Calculations on an ordered monolayer of the alcohol C12H26O (R-OH → RO* + H*, R = dodecyl, H* on a surface anion) on bare α-Al2O3(0001) (2.56 molecules per nm², 1 per cell) with rev-vdW-DF2 (remark: this kind of calculation missed its lab check; such tilts were far too large) yield a tilt of the tails from the surface normal of 64 degrees.